Simulation summary

reaction Co(Me-amd)* + O* → Co* + CH₃NC(CH₃)(O)NCH₃* on Co(0001), Me-amd: N,N'-dimethylacetamidinate; RPBE//rev-vdW-DF2; ETS − EIS, with the reactants adsorbed separately as the initial state: 2.01 eV
the reaction Hf(N(CH3)2)2CpN* + H* → Hf(N(CH3)2)CpN* + HN(CH3)2* on Hf/N-terminated HfN(100); rev-vdW-DF2 (remark: this method missed its lab check; a much lower path may exist); ETS − EIS, with the reactants adsorbed separately as the initial state: 1.95 eV
reaction TiI4* + Si* → TiI3* + SiI* on Si/Ti-terminated C54-TiSi2(131) (axes a < b < c); RPBE//rev-vdW-DF2 (remark: a lower path, on which other bonds change too, may exist); ETS − EIS, with the reactants adsorbed separately as the initial state: 1.34 eV
the reaction hfac* + H2O2* → Hhfac* + OOH* on Cu(111), Hhfac: hexafluoroacetylacetone (enol), hfac: hexafluoroacetylacetonate; r2SCAN+rVV10//rev-vdW-DF2 (remark: the same calculation in rev-vdW-DF2 missed its lab check; a lower minimum lies just before the saddle; the top lies below the separated reactants or products); ETS − EIS, with the reactants adsorbed separately as the initial state: 0.07 eV
surface reaction MoO₂I₂* + Al* ⟶ MoO₂I* + AlI* on the Mo(111) slab; rev-vdW-DF2 (remark: this method missed its lab check; a bond is so stretched that an adsorbate may be little more than its pieces; the barrier may be far too high, as the path may not begin at the reactant's lowest pose); ETS − EIS, with the reactants adsorbed separately as the initial state: 1.04 eV
surface reaction WBr₅(ads) + AlH₂(ads) → WBr₄(ads) + AlH₂Br(ads) on W(110); rev-vdW-DF2 (remark: this method missed its lab check; the path may rise further; a much lower path may exist; only an estimate, as no saddle converged; further bonds break past the saddle); ETS − EIS, with the reactants adsorbed separately as the initial state: 3.70 eV
conversion of adsorbed Ru(C₂H₅)Cl₃ and adsorbed hydrogen into adsorbed RuCl₃ and adsorbed C₂H₆ on Al/Ru-terminated RuAl(110); RPBE//rev-vdW-DF2 (remark: the saddle is only one stage's, and another may be higher; DFT didn't follow the whole path); ETS − EIS, with the reactants adsorbed separately as the initial state: 0.74 eV
reaction Cu(Me-amd)* + H* → Cu* + HMe-amd* on Al-terminated θ-CuAl2(001) precovered with 16.4 H per nm², 1.46 nm² cell, HMe-amd: N,N'-dimethylacetamidine, Me-amd: N,N'-dimethylacetamidinate; r2SCAN+rVV10//rev-vdW-DF2 (remark: the same calculation in rev-vdW-DF2 missed its lab check on clean surfaces' barriers; the surface itself rearranges; the layer rearranges into a higher form than its reference, and a lower one may exist; an adsorbed state may be short-lived; it may split as it lands; the barrier may be too high, as the path starts above the reactants' lowest state; the search may have missed a lower arrangement of the layer; may include a further rebuilding of the surface; a lower path, on which other bonds change too, may exist; the barrier may be too low, as DFT didn't follow the whole path; DFT didn't follow the whole path); ETS − EIS, with the reactants adsorbed separately as the initial state: 2.35 eV
reaction TiBr₄* + SiCl₃* → TiBr₃* + SiBrCl₃* on Si-terminated TiSi(210) (axes b < c < a); r2SCAN+rVV10//rev-vdW-DF2 (remark: the same calculation in rev-vdW-DF2 missed its lab check; only an estimate, as no saddle converged; the top lies below the separated reactants or products); ETS − EIS, with the reactants adsorbed separately as the initial state: 1.26 eV
reaction Ru(hfac)2(CO)2* + O* → Ru(hfac)2(CO)* + CO2* on Ru(0001) precovered with 5.0 O per nm², 1.59 nm² cell, hfac: hexafluoroacetylacetonate; RPBE//rev-vdW-DF2 (remark: the barrier may be too high, as the path starts above the reactants' lowest state; a lower path, on which other bonds change too, may exist); ETS − EIS, with the reactants adsorbed separately as the initial state: 1.88 eV
the reaction MoH2Cp2* + H* → MoHCp2* + H2* on Si-terminated tetragonal MoSi2(112) precovered with 7.3 H per nm², 1.65 nm² cell; r2SCAN+rVV10//rev-vdW-DF2 (remark: the same calculation in rev-vdW-DF2 missed its lab check on clean surfaces' barriers; the surface itself rearranges); ETS − EIS, with the reactants adsorbed separately as the initial state: 1.22 eV
reaction of adsorbed cyclo[C(CHO)CHCHCHCH] with adsorbed O to adsorbed cyclo[C(CO)CHCHCHCH] and OH on Pt(111); optB88-vdW//rev-vdW-DF2 (remark: the same calculation in rev-vdW-DF2 missed its lab check); ETS − EIS, with the reactants adsorbed separately as the initial state: 1.33 eV
conversion of adsorbed Si₂H₆ and adsorbed chlorine into adsorbed SiH₃SiH₂ and adsorbed HCl on Si/Ti-terminated Ti₅Si₃(0001); r2SCAN+rVV10//rev-vdW-DF2 (remark: the same calculation in rev-vdW-DF2 missed its lab check; run without spin, with rev-vdW-DF2's change with spin added; the program warned about an electronic state; a much lower path may exist); ETS − EIS, with the reactants adsorbed separately as the initial state: 3.40 eV
reaction Rh(acac)(CO)2* + O* → Rh(acac)(CO)* + CO2* on Rh(100), acac: acetylacetonate; rev-vdW-DF2 (remark: this method missed its lab check); ETS − EIS, with the reactants adsorbed separately as the initial state: 1.71 eV
the reaction Al(N(CH3)2)3* + CuCl* → Al(N(CH3)2)3Cl* + Cu* on Al/Cu-terminated η2-CuAl(001) (axes b < c < a); RPBE//rev-vdW-DF2; ETS − EIS, with the reactants adsorbed separately as the initial state: 1.22 eV
reaction Si₃H₈* + Cl* → SiH₃SiH₂SiH₂* + HCl* on Si-terminated tetragonal WSi₂(112) precovered with 8.0 Cl per nm², 1.24 nm² cell; RPBE//rev-vdW-DF2 (remark: the surface itself rearranges; the layer rearranges into a lower form than its reference; the layer has a lower arrangement that the search missed; the barrier may be too high, as the path starts above the reactants' lowest state; the layer rearranges into a higher form than its reference, and a lower one may exist; may include a further rebuilding of the surface); ETS − EIS, with the reactants adsorbed separately as the initial state: 2.71 eV; reverse activation energy relative to the separately adsorbed products: 1.81 eV
Langmuir–Hinshelwood reaction of Ta(NH₂)I₃* with H* yielding Ta(NH₂)I₂* and HI* on N-terminated epsilon-TaN(10-11); r2SCAN+rVV10//rev-vdW-DF2 (remark: the same calculation in rev-vdW-DF2 missed its lab check; the path's real top is probably higher; only an estimate, as no saddle converged); ETS − EIS, with the reactants adsorbed separately as the initial state: 2.23 eV
the reaction cyclo[C(CH2CH)CHCHCHCH]* + O* → cyclo[C(CH2C)CHCHCHCH]* + OH* on Ir(100); optB88-vdW//rev-vdW-DF2 (remark: the same calculation in rev-vdW-DF2 missed its lab check; a lower minimum lies just before the saddle); ETS − EIS, with the reactants adsorbed separately as the initial state: 0.51 eV
MoCl₄ + SiH₃ → MoCl₃ + SiH₃Cl reaction with all species adsorbed on Si-terminated Mo₅Si₃(110); RPBE//rev-vdW-DF2 (remark: a bond is so stretched that an adsorbate may be little more than its pieces; the barrier may be far too high, as the path may not begin at the reactant's lowest pose; the path may not begin at the reactant's pose); ETS − EIS, with the reactants adsorbed separately as the initial state: 1.28 eV
Nb(CH₃)₃Cl₂* + H* → Nb(CH₃)₃Cl* + HCl* on NbSi₂(10-12) (Si termination, precovered with 9.8 H per nm²), 1.53 nm² cell; RPBE//rev-vdW-DF2 (remark: the layer rearranges into a higher form than its reference, and a lower one may exist; the barrier may be too low, as DFT didn't follow the whole path; DFT didn't follow the whole path); ETS − EIS, with the reactants adsorbed separately as the initial state: 1.46 eV
Langmuir–Hinshelwood reaction between HfBr₂* and H* giving HfBr* and HBr* on Si-terminated HfSi(210) (axis convention b < c < a); rev-vdW-DF2 (remark: this method missed its lab check; the saddle is mainly another motion than the bond's breaking); ETS − EIS, with the reactants adsorbed separately as the initial state: 2.71 eV
reaction MoI₄* + Si* -> MoI₃* + SiI* on silicon-terminated Mo₃Si(110) precovered with 8.9 Si/nm², 1.35 nm² cell; RPBE//rev-vdW-DF2; ETS − EIS, with the reactants adsorbed separately as the initial state: 0.53 eV
AlI₃ + NiCl₂ → AlClI₃ + NiCl reaction with all species adsorbed on Al-terminated NiAl(100); rev-vdW-DF2 (remark: this method missed its lab check; close to its periodic image, so may depend on the cell's size; further bonds break past the saddle); ETS − EIS, with the reactants adsorbed separately as the initial state: 0.48 eV
the reaction Al(CH3CH(CH2)CH3)3Cl* + ZrCpCl2* → Al(CH3CH(CH2)CH3)2Cl* + Zr(CH3CH(CH2)CH3)CpCl2* on Al-terminated D023-ZrAl3(110); optB88-vdW//rev-vdW-DF2 (remark: the same calculation in rev-vdW-DF2 missed its lab check); ETS − EIS, with the reactants adsorbed separately as the initial state: 1.45 eV